First-principles data

transition-state theory on RPBE with PBEsol's prefactor run on single Co adatom at a close-packed step of V(110) (remark: the same calculation in r2SCAN+rVV10 missed its lab check on barriers; the adatom is metastable, as it's lower once it enters or rearranges the surface; functionals disagree on its spin) finished: rate per path of hopping on the terrace (25 °C) = 1.2e+07 s⁻¹, rate per path of hopping on the terrace (100 °C) = 1.4e+08 s⁻¹, rate per path of hopping on the terrace (250 °C) = 2.2e+09 s⁻¹, rate per path of hopping on the terrace (400 °C) = 1e+10 s⁻¹
r2SCAN+rVV10 run on originally bare (11̄02) face of alpha-Al₂O₃ with 1.6 oxygen atoms removed per square nanometer and 2 Cl put in place of each, removal of one surface atom as AlCl3(g), surface area of 1.22 nm² per cell (remark: not checked against measurements; a rebuilt layer, which a real surface needn't reach; an upper bound) finished: removal energy (at the easiest site found, with any ligands taken from the surface) = 4.48 eV
r2SCAN ΔSCF on HSE06+D3(BJ) geometries run on amorphous HfO₂/monolayer WSe₂ stack, W atom (bonded to 5 Se at 2.47 to 2.55 Å; 2.6 Å from the defect's centre; 3.0 Å into the monolayer WSe2 from the other interface) at a Se vacancy (charge -2; 1.6 Å into the monolayer WSe2 from the interface) in a stack (remark: atoms' shifts narrowly missed their lab check; one small model of the interface) finished: core-level W 4f binding-energy shift (relative to the same atom without the defect) = -1.32 eV
hybrid DFT (HSE06) run on 4H-SiC (space group P63mc), Nb on Si's site, in its lowest form at each charge (remark: not checked against measurements) finished: lowest principal value of the elastic dipole (positive if it expands the crystal) (charge 0) = 6.8 eV, middle principal value of the elastic dipole (positive if it expands the crystal) (charge 0) = 13.0 eV, highest principal value of the elastic dipole (positive if it expands the crystal) (charge 0) = 16.8 eV
LAK on r2SCAN geometries run on amorphous In-Ga oxide (In:Ga = 2:1), In atom (bonded to 6 O; 3.85 Å from the defect) at an O vacancy (charge +2; the missing O was bonded to 4 In; nearest metals In at 2.3 Å, In at 2.4 Å, In at 2.5 Å, In at 2.8 Å and In at 3.0 Å) (remark: such values missed their lab check, which had only other elements; a learned potential made the glass; the sign means little, as η is near 1) finished: quadrupole coupling C_Q of ¹¹⁵In = -258 MHz
G0W0@ωB97X-D3(BJ)//ωB97X-D3(BJ) run on gaseous HfCl3(OSiMe3), name: trichloro(trimethylsiloxo)hafnium (remark: not checked against measurements) finished: binding energy of occupied level 13 (counted from the highest, with levels of like energy grouped) = 17.1 eV, binding energy of occupied level 14 (counted from the highest, with levels of like energy grouped) = 22.5 eV, binding energy of occupied level 15 (counted from the highest, with levels of like energy grouped) = 23.3 eV, binding energy of occupied level 16 (counted from the highest, with levels of like energy grouped) = 24.6 eV, binding energy of occupied level 17 (counted from the highest, with levels of like energy grouped) = 29.8 eV
r2SCAN+rVV10 run on amorphous SiO2 with 1.4 free OH per nm², etch step (*O)SiF3 + HCl(g) → *OH + SiClF3(g) (HCl breaking the last Si-O back bond; once the site has reacted with 2 HF), at the Si that starts bonded to F at 1.56, F at 1.57, F at 1.58 and O at 1.59 Å, whose 1.59 Å bond breaks, 1.45 nm² cell (remark: this method missed its lab check on barriers; one patch of a glass that a learned potential made; one site of one small amorphous model; the surface is metastable, as it has a lower form) finished: activation barrier (from the adsorbed state) = 1.18 eV, transition-state energy (relative to the separated reactants) = 0.91 eV, reverse barrier (from the adsorbed products) = 0.81 eV, overall barrier (largest rise from any state to a later one, desorption included) = 1.18 eV
r2SCAN molecular dynamics run on antimony tritelluride, Te recoil, tetradymite structure, site with 6 Sb neighbours, 140 atoms, T = 0 K, r2SCAN+rVV10 lattice, knock-on along [0.09 0.91 -1 -0.23] at 41° to the closest bond direction, path passing 0.9 Å from the Te atom 4.3 Å ahead, one run, E_PKA = 17.2 eV finished: number of vacant Sb sites left = 0.00, number of vacant Te sites left = 1, number of atoms left out of place (interstitial, shifted or on another element's site) = 3, number of atoms that took a like atom's site = 1, final distance of the struck atom from its site = 3.9 Å
HSE06 on r2SCAN geometries run on amorphous oxide of Ga and Zn in the atomic ratio 2:1, Ga atom (bonded to 4 O; 3.99 Å from the defect) at an O vacancy holding one H (charge +1; as H on metal; the missing O was bonded to 3 Ga; nearest metals Ga at 1.6 Å, Ga at 2.2 Å, Ga at 2.7 Å, Zn at 3.2 Å and Ga at 3.5 Å) (remark: such values missed their lab check; a learned potential made the glass) finished: quadrupole coupling C_Q of ⁷¹Ga = 24.2 MHz
DD-r2SCAN run on rutile titania, mercury on the titanium site, total spin moment of 1 μB in the -1 charge state and 0 μB in the -2 charge state (remark: one charge is never the lowest (negative U); depends on the cell's size) finished: mass-weighted displacement ΔQ between the charge states (-1/-2) = 2.43 amu^½ Å, largest displacement of an atom between the charge states (-1/-2) = 0.16 Å
r2SCAN+rVV10 run on wurtzite-type GaN with strontium substituted on 25% and titanium on 25% of the cation sites, no applied stress, one SQS realization with cell contents Ga₂₄Sr₁₂Ti₁₂N₄₈ (remark: not checked against measurements) finished: longitudinal sound speed along c at open circuit = 6.39 km/s
DFT (r2SCAN) run on F on O's site in amorphous In-Ga-Zn oxide (In:Ga:Zn = 2:1:3), at an O site originally bonded to Zn at 1.88 Å, Zn at 1.92 Å, In at 2.04 Å (remark: a learned potential made the glass; not checked against measurements; one site in one model; includes a lasting rearrangement of the glass) finished: Fermi level, counted upwards from the conduction band minimum, at which the ion takes two electrons and parts into a neutral O vacancy and a distant ion (charge +1) = 0.88 eV
B3LYP-D4/C-PCM run on first TS of aqueous HCl-mediated Ti-N bond cleavage in the oxidised Ti nitride surface model cluster TiF₃-NHTi(OH)₃, 3 further explicit waters, etchant at 1 mol/L, its parts already together, a path on which the metal first binds the new group; at this point: Ti-Cl forms finished: Ti-N distance (bond to the leaving group) = 2.199 Å, magnitude of the imaginary frequency = 51 cm-1, Ti-Cl distance (forming bond) = 2.977 Å, angle between the forming bond and the bond to the leaving group = 101 degrees
ωB97M-V/C-PCM//B3LYP-D4 run on aqueous cleavage of the In-O bond of In(OH)2(H2O)-OSn(OH)3 (a cluster model of an oxide of In, Ga, Zn or Sn, such as IGZO or ITO) by oxalic acid, 3 additional explicit H₂O, etchant at 1 mol L⁻¹, path starting with binding of the new group at the metal center (remark: this method missed its lab check; includes the metal's uptake of water; the metal may hold too few waters; forms with a further bridge, which can be much lower, were left out) finished: Gibbs energy of the reactant complex relative to the separated reactants (25 °C) = -59.4 kJ/mol, Gibbs energy of the first transition state relative to the separated reactants (In-O forms, 25 °C) = -23.2 kJ/mol, Gibbs energy of the first intermediate relative to the separated reactants (with the bond whole and a new group other than water on the metal, 25 °C) = -123.5 kJ/mol, Gibbs energy of the second intermediate relative to the separated reactants (with the bond whole and a new group other than water on the metal, 25 °C) = -158.8 kJ/mol, Gibbs energy of the product complex relative to the separated reactants (25 °C) = -57.3 kJ/mol
DD-PBE0 on HSE06 geometries run on monoclinic hafnium dioxide, lutetium on the hafnium site adjacent to carbon on the oxygen site, charge 0, spin 1/2, on the O site with 3 Hf at a mean 2.08 Å, about C1 symmetry, nucleus: Hf with 6 O at 2.07 to 2.27 Å and 1 C at 2.22 Å, 2.22 Å from the atom with the most spin finished: net spin on the atom (in its Voronoi cell) = 0.014 electrons
r2SCAN on r2SCAN+rVV10 geometries run on amorphous Hf2Si2O5N2, reaction Hf-O + NH3 → Hf-NH2 + H-O of one molecule with one Hf-O bond, at one 2.03 Å bond picked as typical, with the attacked Hf bonded to 5 O and 1 N, and the leaving O to 1 Si and 2 Hf at angles of 84° and 131° to the bond (remark: not checked against measurements; a learned potential made the glass; other bonds change too; the search is unsure in glasses with a metal) finished: energy of the molecule beside the bond before it reacts (relative to the free gas and the empty glass) = 0.45 eV
harmonic transition-state theory on RPBE//rev-vdW-DF2 run on surface reaction CHC(O)CC(O)O* + O* ⟶ CC(O)CC(O)O* + OH* on the Ir(100) slab finished: log10 of the backward rate constant in s⁻¹ (300 °C, per site at unit coverages) = 8.7
ωB97M-V//ωB97X-D3(BJ) run on gas-phase oxidative addition Ru(cod)(CO)2 + SiH2Cl2 → Ru(SiH2Cl)(cod)Cl(CO)2, cod: 1,5-cyclooctadiene (remark: this method missed its lab check on transition metals' reaction enthalpies) finished: reaction enthalpy at 298 K = -118.3 kJ/mol, Gibbs energy of reaction at 100 °C and 1 bar = -48.6 kJ/mol, Gibbs energy of reaction at 200 °C and 1 bar = -29.8 kJ/mol, Gibbs energy of reaction at 300 °C and 1 bar = -11.1 kJ/mol, Gibbs energy of reaction at 400 °C and 1 bar = 7.5 kJ/mol
RPBE//rev-vdW-DF2 run on the reaction Mo(N(CH3)2)4* → Mo(N(CH3)2)3* + N(CH3)2* on Mo(110) precovered with 5.7 CH3 per nm², 1.75 nm² cell finished: energy of the transition state less that on the clean surface, both relative to the gas = 4.69 eV
DFT (r2SCAN) run on polar orthorhombic (Pca21) HfO₂ with Ce on 12.5% of the cation sites, uniform cation-plane-crossing switching path through Pbcm (oxygen crosses), (001) film, ε_biax = +2%, one quasirandom Hf₂₈Ce₄O₆₄ cell (remark: the same calculation in r2SCAN+rVV10 missed its lab check; real films switch at far lower fields) finished: intrinsic coercive field from the path's steepest slope (forward) = 16.5 MV/cm, intrinsic coercive field from the path's steepest slope (backward) = 16.5 MV/cm
optB86b-vdW on r2SCAN geometries run on molybdenum disilicide (space group I4/mmm), lanthanum diffusion by exchange with a vacancy, substituting for Si, as a complex with a vacant Si site (remark: not checked against measurements; may not be converged with the cell's size) finished: solute-vacancy binding energy (positive if they attract) = 2.24 eV
DFT (r2SCAN) run on iridium monosilicide (space group Pnma), indium diffusion by exchange with a vacancy, substitutional on the Si site, paired with a Si vacancy, b < a < c setting, chemical potentials limited by the elemental phases or spontaneous vacancy formation, competing compounds neglected (remark: this method missed its lab check; an upper bound; diffusion in real samples may be far faster) finished: activation energy of diffusion with equilibrium vacancies (Ir-rich) = 3.10 eV, activation energy of diffusion with equilibrium vacancies (Si-rich) = 4.56 eV
LAK on r2SCAN geometries run on amorphous In-Ga oxide (In:Ga = 3:1), In atom (bonded to 6 O at 2.01 to 2.37 Å), defect-free, quenched sample 6 (remark: such values missed their lab check, which had only other elements; a learned potential made the glass) finished: quadrupole coupling C_Q of ¹¹⁵In = -249 MHz
hybrid DFT (HSE06) run on fluorine interstitial defect in amorphous In-Ga-Zn oxide of metal composition In:Ga:Zn = 1:1:4 (remark: a learned potential made the glass; not checked against measurements; a lower hop is often missed; one hop doesn't show how mobile it is) finished: standard deviation over sites of the lowest single-hop barrier (charge -1, F moves to another place) = 0.33 eV
r2SCAN with half a core hole run on amorphous Ga2O3, mean spectrum of 64 random O atoms, defect-free, 1 eV broadening, energy scale calibrated to ZnO's measured peak (remark: such values missed their lab check; a learned potential made the glass) finished: onset of the O K-edge absorption (where the cross-section reaches 0.25 Mb) = 532.87 eV, centroid of the O K-edge absorption (over 528 to 548 eV) = 539.43 eV, peak energy of the O K-edge absorption (1st of 2 peaks) = 535.1 eV, peak energy of the O K-edge absorption (2nd of 2 peaks) = 538.6 eV
HSE06 on r2SCAN geometries run on amorphous oxide of In and Zn in the atomic ratio 5:1, In atom (bonded to 6 O; 3.44 Å from the defect) at interstitial H (charge -1; as H on metal; nearest metals In at 1.9 Å, In at 2.0 Å, Zn at 2.7 Å, In at 3.2 Å and In at 3.4 Å) (remark: such values missed their lab check, which had only other elements; a learned potential made the glass; usually not the lowest form at this charge) finished: quadrupole coupling C_Q of ¹¹⁵In = 173 MHz
DD-PBE0 on HSE06 geometries run on gallium(III) nitride, gallium monovacancy adjacent to sulfur on the nitrogen site, charge -1, spin 1/2, about C1 symmetry, nucleus: Ga with 4 N at 1.93 to 1.95 Å, 1.93 Å from the atom with the most spin finished: quadrupole coupling eQVzz/h of ⁶⁹Ga = 11.7 MHz, net spin on the atom (in its Voronoi cell) = -0.005 electrons
LAK on r2SCAN geometries run on a-InGaZnO (In:Ga:Zn = 4:1:1), In atom (bonded to 6 O; 3.89 Å from the defect) at an O vacancy (charge 0; the missing O was bonded to 2 In, 1 Ga and 1 Zn; nearest metals Zn at 1.7 Å, Ga at 1.7 Å, In at 2.4 Å, In at 2.4 Å and Ga at 3.3 Å) (remark: such values missed their lab check, which had only other elements; a learned potential made the glass) finished: quadrupole coupling C_Q of ¹¹⁵In = -174 MHz
hybrid DFT (HSE06) run on an adatom of Cl on free-standing monolayer GaTe (remark: not checked against measurements) finished: formation energy when neutral (from Cl2 gas) = 0.13 eV
ωB97M-V with measured sublimation enthalpies run on reaction Ru(cymene)(chd)(g) + O2(g) → Ru(s) + cyclo[C(C(CH2)(CH3))CHCHC(CH3)CHCH](g) + C6H6(g) + 2 H2O(g), chd: 1,3-cyclohexadiene, cymene: p-cymene (remark: this method missed its lab check) finished: reaction enthalpy at 298 K = -4.97 eV
PBE0-D3(BJ)/SMD//B3LYP-D4 run on Zr–O bond cleavage in Zr(OH)₃-OZr(OH)₃ (a cluster model of ZrO₂) by HF in aqueous solution, no further explicit solvent waters, etchant at 1 M, metal binds the new group first (remark: this method missed its lab check; the change with temperature is unreliable; the metal has fewer neighbors than in many solids, so may react far more easily than its film; the metal may hold too few waters; ωB97M-V's barriers on metals are below measured ones; forms with a further bridge, which can be much lower, were left out) finished: log10 of the Eyring rate per bond in s⁻¹ (80 °C, 1 mol/L of etchant) = 4.2
harmonic transition-state theory on RPBE//rev-vdW-DF2 run on surface Ni(PF₃)₄ splitting into Ni(PF₃)₃ and PF₃, all adsorbed, on Al/Ni-terminated NiAl(110) precovered with 1.8 PF₃ per nm², in-plane cell area 1.64 nm² (remark: may be too fast, as any rise to the separated fragments isn't counted; the reactant is unbound in this method, so this means little) finished: log10 of the forward rate constant in s⁻¹ (200 °C) = 1.4, log10 of the forward rate constant in s⁻¹ (300 °C) = 3.6, log10 of the forward rate constant in s⁻¹ (400 °C) = 5.2